Simulation summary

compound & space group & case & theory & remark & result \\
\hline
AgCu & P4/nmm & (001) surface, 14.3 Å film & PBEsol & - & vacuum work function 4.5 eV \\
GaGe2SbTe5 & P3m1 & neutral F interstitial, 36-atom cell & rVV10 & - & N(E) within ~0.4 eV of E$_F$ 0.342 states/eV per atom \\
CMoN2Ta2 & Pm & - & LDA & - & N(E) within ~0.4 eV of E$_F$ 0.206 states/eV per atom \\
skippenite (Bi$_2$Se$_2$Te) & - & two-dimensional crystal, number of layers: 3 & PBE+D3(BJ) & - & ionisation energy 5.4 eV \\
brannerite cadmium metavanadate & - & (010)-oriented surface, 7.1 Å slab & HSEsol & - & ionisation energy 8.1 eV \\
InGaAsBi & R3m & (11-20) surface, 11.0 Å film & PBEsol & - & EA 4.1 eV \\
ordered NiGe$_{0.5}$Si$_{0.5}$ & - & (010)-oriented film, thickness ≈ 12 Å, indices referred to the ordered cell & LDA & - & N(E) within ~0.2 eV of E$_F$ 0.510 states/eV per atom \\
ordered Ta$_{0.5}$Nb$_{0.5}$N & P$\bar{3}$m1 & - & PET-OMAD-S (machine-learned potential) & - & Hill-averaged shear modulus G$_H$ 192.2 GPa; modulus of elasticity (Hill average) 476.4 GPa; single-crystal elastic constant C11 507.2 GPa; single-crystal elastic constant C12 190.6 GPa; single-crystal elastic constant C13 164.7 GPa; single-crystal elastic constant C33 711.3 GPa \\
CsGeBr$_2$Cl & Cm & (010)-oriented surface, 12.0 Å slab & r2SCAN & - & ionisation energy 6.0 eV \\
YTeF & P4/nmm & (100)-oriented surface, 8.1 Å slab & PBE0@PBE & - & EA 2.8 eV \\
ordered Ge$_{0.5}$Si$_{2.5}$N$_4$ & I$\bar{4}$ & neutral Si-site vacancy (site 2 of 2), 28-atom simulation cell & HSE06 & - & calculated largest gap near E$_F$ 2.508 eV; calculated HOMO-LUMO energy gap ΔE$_{HL}$ 1.446 eV; total spin magnetic moment of the cell 4 μB; largest on-site spin moment 0.527 μB \\
RuCo4 & C2/m & (001) surface, 10.5 Å film & r2SCAN & doubtful & vacuum work function 4.4 eV \\
InGaAlSb$_3$ & P3m1 & neutral In-site vacancy, 24-atom cell, chemical potentials of the pure elements & rev-vdW-DF2 & doubtful: it includes the strain energy of another functional's geometry & formation energy E$_f$ 1.1 eV \\
ordered AlP$_{0.5}$As$_{0.5}$ & P3m1 & (11$\bar{2}$0)-oriented surface, 11.8 Å slab & HSE06@PBE & - & ionisation energy 5.9 eV \\
CoCu & P$\bar{6}$m2 & (11$\bar{2}$0)-oriented surface, 4.9 Å slab & PBEsol & - & average nearest-neighbor distance 2.349 angstrom; extent of the slab's atomic coordinates along the surface normal 3.639 angstrom; minimum interatomic distance 2.300 angstrom \\
TaMn$_2$Al & Fm$\bar{3}$m & (110)-oriented surface, 8.4 Å slab & MACE-MPA-0 (machine-learned potential) & - & γ$_{surf}$ 2.4 J/m2 \\